Simulation summary

Compound, Symmetry, Case, Method, Remark, Result
Rb2Zn2PAs, P3m1, -, PBEsol, -, cell volume per atom 29 Å^3/atom
Mg2AuInS4, I-42m, +2% biaxial strain in the (001) plane, HSE06, -, cell volume per atom 24 Å^3/atom
Y6AsP4Bi, C2/m, -, PBEsol, -, E_form -1.5 eV/atom
Hf6NO, R-3, -, BLYP, -, computed band gap 0.0 eV
Pt2AgAuGa4, Pm, -1% biaxial strain in the (010) plane, HSE06, -, density of states within about 0.2 eV of the Fermi energy 0.218 states/eV per atom; E_strain 0.939 meV/atom; direction-averaged in-plane stress σ_ip (positive for tension) -0.987 GPa
In2Ag2Sn3, I4/mmm, -, r²SCAN, -, cell volume per atom 24 Å^3/atom
LiHfRhGe, F-43m, -, PBEsol, -, bulk modulus 154 GPa
NbCr4Mo5, P4/mmm, -, r²SCAN, -, cell volume per atom 14 Å^3/atom
Pd6Mn5Fe, C2/m, -, HSE06, not the ground state, computed band gap 0.0 eV
Sc5Ir6Al, Immm, -, N12, -, cell volume per atom 16 Å^3/atom
CuBi, Pmma, (001) plane strained biaxially by +2%, r2SCAN+rVV10, doubtful, density of states within about 0.2 eV of the Fermi energy 0.330 states/eV per atom
Ba4Sn2Sb5, P2/m, -, LDA, -, density of states within about 0.4 eV of the Fermi energy 0.463 states/eV per atom
RbMgAuTe2, Cmme, -, PBEsol, doubtful, hole eff. mass (directional harmonic avg.) 0.571 m_0
PbZn3SSe3, Pmm2, -, HSE06, -, cell parameter a 4.056 angstrom; b-axis length 8.849 angstrom; lattice constant c 5.703 angstrom; volumetric mass density 5.453 g/cm^3; ⟨d_NN⟩ 2.503 angstrom; d_min(Zn–first shell) 2.403 angstrom
PtS2O8, C2/m, -, r2SCAN+rVV10, -, bulk modulus 26 GPa
RbYIn2Br6, R3, on the lattice of RbYIn2Cl6, evGW0@r2SCAN, -, computed band gap 4.9 eV